Computed values

Within harmonic transition-state theory on r2SCAN+rVV10//rev-vdW-DF2, the reaction SiCl2N(CH3)2* → N(CH3)2* + SiCl2* on Si/Ti-terminated C54-TiSi2(131) (axes a < b < c) (remark: the same calculation in rev-vdW-DF2 missed its lab check on barriers) is found to have a log10 of the forward rate constant in s⁻¹ (200 °C) of 2.7, a log10 of the forward rate constant in s⁻¹ (300 °C) of 4.6, a log10 of the forward rate constant in s⁻¹ (400 °C) of 5.9 and a log10 of the backward rate constant in s⁻¹ (300 °C, per site at unit coverages) of -2.4.